First-principles data

* (010)-oriented orthorhombic SnAu3Mg2Sr3 surface [Amm2], film 13.5 angstroms in thickness: WC electron work function 1.83 eV
* monoclinic Zr3HfS3Se5 [Cm], point defect Bi_Zr (next to 2 S and 4 Se), 1 out of 6: TASK (remark: doubtful) total spin moment ms of the cell 0.123 Bohr magnetons, highest spin moment of any atom 0.016 Bohr magnetons
* (110)-oriented orthorhombic In3Te surface [Pnma], film 8.8 angstroms in thickness: OFR2 electron work function 3.77 eV
* orthorhombic Ga6NiCo5 [Cmmm]: PET-OMat-S (machine-learned potential) (remark: without LO-TO splitting) ω_max(Γ) 255 cm-1